First-principles data

With r2SCAN, we obtain for Nb4As3N (P63/mmc) a bulk modulus B of 184 GPa.

With r2SCAN, we obtain for PbSr2 (Cmce, #64) a calculated density of 5.51 g/cm³, an energy relative to the most stable decomposition products of 24 meV per atom, a crystal binding energy relative to isolated atoms of 2.83 eV/atom and a DOS at the Fermi level of 0.01 per eV per atom.

With r2SCAN, we obtain for xenotime yttrium orthophosphate (I4_1/amd, #141) an average sound velocity vm of 4.26 km/s, a maximum sound velocity over all directions of 9.40 km/s, a min. single-crystal sound speed (all directions) of 2.03 km/s, a polycrystalline acoustic impedance of 31.7 MRayl and a Cahill–Watson–Pohl κL,min at T = 300 K of 1.28 W/mK.

With r2SCAN, we obtain for Sc2CO (R-3m) an E_f of -2.13 eV/atom.

With r²SCAN+U+rVV10, we obtain for Ni3Rb2O7 (P-1, #2) a volume of 12.9 Å^3/atom.

Calculations on trifluorophosphine (PF3) (Pnma, #62) with BSE on r²SCAN yield a phosphorus K-edge XANES linear dichroic signal of 1.52 Mb and a BSE depth of the lowest-energy P K-edge XAS peak below the CBM of 6.9 eV.

Calculations on Ni17O24 (P2/m, #10) with r²SCAN+U yield a maximum local magnetic moment of 1.66 μ_B, a magnetisation μ0M of 0.00 T and a min(E_non-FM) − EFM of -74 meV per magnetic atom.

With r2SCAN, we obtain for vanadium mononitride (VN) (R3m, #160) (remark: the magnetic order is undecided) a total magnetic moment per atom of 0.00 Bohr magnetons per atom.

Calculations on PdBe2Se3 (P4_2/mmc, #131) with r2SCAN yield a bulk modulus B of 83 GPa.

Calculations on Th3YC4 (Cmmm, #65) with PBEsol yield a rigidity modulus of 67 GPa and an E-modulus of 174 GPa.

Calculations on ZnPt2Ba2 (I4/mmm, #139) with r2SCAN yield an E_f of -0.64 eV/atom.

Calculations on Pb4TiGe3O12 (R3m) with r2SCAN yield a calculated density of 6.34 g/cm³, an energy relative to the most stable decomposition products of 494 meV per atom and a crystal binding energy relative to isolated atoms of 4.46 eV/atom.

Calculations on the (201) surface plane of W3Ta2Si10 (C2/m, #12) with r2SCAN yield a surface energy σ of 2.36 J m⁻².

With optB86b-vdW, we obtain for InSbS3 (P2_1/m, #11) a calculated minimum direct energy gap of 1.30 eV.

With r2SCAN, we obtain for the (103) surface plane of Zn2Rb2As2Br (I4/mmm, #139) a surface energy σ of 0.37 J m⁻².

Calculations on the (102) surface plane of niobium digermanide (NbGe2) (Pnma, #62) with r2SCAN yield a surface energy σ of 1.32 J m⁻².